Calculated properties

| formula | case | method | remark | energy of reaction for ligand uptake [eV] |
|---|---|---|---|---|
| chlorinated m-HfO2(-111), Cl areal density 9.2 × 10¹⁴ cm⁻² | reaction Hf* + DME(g) → Hf(DME)* (DME = 1,2-dimethoxyethane) at a top Hf atom (originally bonded to 4 O and 3 Cl), 1.31 nm² cell | ωB97M-V//r2SCAN+rVV10 | not checked against measurements; includes the strain of a crowded layer; may include a rearrangement of the surface | -1.38 |
| (11-20)-oriented α-AlF3 | reaction Al* + F* + Hhfac(g) → Al(hfac)* + HF(g) at a top Al atom (originally bonded to 5 F), 1.39 nm² cell | rev-vdW-DF2//r2SCAN+rVV10 | not checked against measurements | -1.00 |
| Rh(111) slab with an adatom | reaction Rh(HCOO)* + HCOOH(g) → Rh(HCOO)2* + 0.5 H2(g) at the added Rh atom (originally bonded to 3 Rh), 1.55 nm² cell | RPBE//r2SCAN+rVV10 | not checked against measurements; its electronic state is in doubt; r2SCAN+rVV10's magnetism here may be an artefact | -0.14 |
| (0001) LaF3 | reaction La(NMe2)2* + F* + Ga(NMe2)3(g) → La(NMe2)3* + GaF(NMe2)2(g) at a top La atom (originally bonded to 9 F), 1.33 nm² cell | ωB97M-V//r2SCAN+rVV10 | not checked against measurements; a state may be metastable | 1.47 |
| fluorine-terminated bixbyite-type In2O3(111) with a F surface density of 3.4 nm⁻² | reaction In* + F* + Zn(C2H5)2(g) → In(C2H5)* + ZnF(C2H5)(g) at a top In atom (originally bonded to 3 O and 3 F), 1.78 nm² cell | RPBE//r2SCAN+rVV10 | not checked against measurements; a state may be metastable | 0.90 |
| bare wurtzite ZnO(10-10) | reaction ZnCl2(THF)* + THF(g) → ZnCl2(THF)2* at a top Zn atom (originally bonded to 3 O), 1.34 nm² cell | rev-vdW-DF2//r2SCAN+rVV10 | not checked against measurements; a state may be metastable | -0.63 |
| amorphous AlOF | reaction Al(OCH3)* + F* + Si(CH3)3(OCH3)(g) → Al(OCH3)2* + SiF(CH3)3(g) at a top Al atom (originally bonded to 4 F and 2 O), in a rebuilt form of the surface, 1.39 nm² cell | ωB97M-V//r2SCAN+rVV10 | not checked against measurements; one site of one small amorphous model | -0.46 |
| (110) MgF2 | reaction Mg* + F* + SiI4(g) → MgI* + SiFI3(g) at a top Mg atom (originally bonded to 5 F), 1.58 nm² cell | ωB97M-V//r2SCAN+rVV10 | not checked against measurements | -0.09 |
| (111) CdF2 | reaction Cd* + F* + CH3COOH(g) → Cd(CH3COO)* + HF(g) at a top Cd atom (originally bonded to 7 F), 1.50 nm² cell | rev-vdW-DF2//r2SCAN+rVV10 | not checked against measurements | -0.23 |
| amorphous Al2O3 (7.2 F nm⁻²) | reaction Al* + F* + HCl(g) → AlCl* + HF(g) at a top Al atom (originally bonded to 2 O and 2 F), 1.11 nm² cell | HSE06-D3(BJ)//r2SCAN+rVV10 | not checked against measurements; one patch of a glass that a learned potential made; the surface is metastable, as it has a lower form | 0.12 |
| fluorinated monoclinic ZrO2(-111), with 18.0 F per nm² | reaction Zr(acac)2* + F* + Sn(acac)2(g) → Zr(acac)3* + SnF(acac)(g) at a top Zr atom (originally bonded to already come out onto the surface, 6.4 Å from its site, and has 6 F), in a rebuilt form of the surface, 1.33 nm² cell | rev-vdW-DF2//r2SCAN+rVV10 | not checked against measurements; crowded by its periodic images; includes a rearrangement of the surface; the surface has many rebuilt forms, and lower ones may exist; the surface is metastable, as it has a lower form | -0.03 |
| ZnF2(110) with one added ZnF2 unit | reaction Zn* + F* + Al(CH3)3(g) → Zn(CH3)* + AlF(CH3)2(g) at the added Zn atom (originally bonded to 5 F), 1.65 nm² cell | r2SCAN+rVV10 | not checked against measurements | -0.75 |
| hexacoordinate site on the (01-12) face of GaF3 | reaction Ga* + F* + Sn(acac)2(g) → Ga(acac)* + SnF(acac)(g) at a top Ga atom (originally bonded to 6 F), 2.01 nm² cell | HSE06-D3(BJ)//r2SCAN+rVV10 | not checked against measurements | -1.39 |
| (100) HfF4 | reaction Hf(C2H5)* + F* + Zn(C2H5)2(g) → Hf(C2H5)2* + ZnF(C2H5)(g) at a top Hf atom (originally bonded to 6 F), 1.52 nm² cell | r2SCAN+rVV10 | not checked against measurements | 1.59 |
| (10-14) NiCl2 | reaction Ni* + NH3(g) → Ni(NH3)* at a top Ni atom (originally bonded to 5 Cl), 1.44 nm² cell | HSE06-D3(BJ)//r2SCAN+rVV10 | not checked against measurements | -1.18 |
| clean (0001)-oriented surface of La2O3 in the hexagonal phase | reaction La(acac)* + Hacac(g) → La(acac)2* + H* (on O) at a top La atom (originally bonded to 6 O), 1.20 nm² cell | ωB97M-V//r2SCAN+rVV10 | not checked against measurements; crowded by its periodic images | -2.33 |